Simulation summary

compound & symmetry & system & functional & remark & result \\
\hline
WMoGe2Si2 & Cm, no. 8 & -3% biaxial strain in the (010) plane & SevenNet-l3i5 (machine-learned potential) & - & volume 14 Å³/atom \\
AlInCu2 & P2/m & - & GGA-PBE & - & density of states within about 0.2 eV of the Fermi level 0.342 states/eV per atom; mean Fermi velocity 10.21 10⁵ m/s; shear modulus (Hill average) 18.76 GPa; Young's modulus (Hill average) 52.12 GPa; Poisson's ratio (Hill average) 0.389; longitudinal speed of sound in a polycrystal 3.899 km/s \\
Fe6AlSbN2 & Fm-3m, no. 225 & - & PET-OMat-S (machine-learned potential) & - & volume 11 Å³/atom \\
lutetium gold germanide (LuAuGe) & P6_3mc, no. 186 & - & revPBE & doubtful & density of states within about 0.2 eV of the Fermi level 0.148 states/eV per atom \\